Ag2AuPd (Pmm2, #25), neutral Va_Ag (next to 6 Ag, 2 Au and 4 Pd), relative to the pure elements, supercell of 32 atoms by DFT-PBEsol → E_form 1.1 eV